Simulation summary

GaS (gallium sulfide) (R-3m, no. 166), uniaxial strain ∥ [1-100]: -3%, transverse dimensions constant
functional: PBE+D3(BJ)
strain-induced change in total energy: 7.263 meV atom⁻¹
applied uniaxial stress (σ > 0 for tension): -3.403 GPa

LiIn (Fd-3m)
functional: DFT-PBEsol
average DOS within approximately ±0.2 eV of the Fermi level: 0.225 states/eV per atom
average v$_{F}$: 5.818 10⁵ m/s

hexagonal close-packed Y
functional: DFT-r2SCAN
average DOS within approximately ±0.2 eV of the Fermi level: 1.826 states/eV per atom
average v$_{F}$: 3.003 10⁵ m/s

NbMn$_{2}$Al intermetallic (Fm-3m, no. 225), spin-restricted
functional: WC
remark: doubtful: it includes the strain energy of another functional's geometry
E − E$_{FM}$ (FM-initialized reference): 91.43 meV per Mn atom

SrCaTiZrO6 (F-43m)
functional: TPSS
calculated band-gap energy: 2.53 eV

LaTi$_{2}$SbO$_{6}$ (Cm, no. 8), under an applied pressure of 4 GPa
functional: DFT-PBEsol
mean atomic volume: 11.9 Å^3/atom

Au3PdSn4 (P2/m), -1% uniaxial strain along [100]
functional: PET-OMat-S (machine-learned potential)
mean atomic volume: 23.0 Å^3/atom

Ti$_{2}$N$_{2}$FBr (Pmm2, no. 25)
functional: GW (G0W0@PBE)
calculated direct band gap: 1.551 eV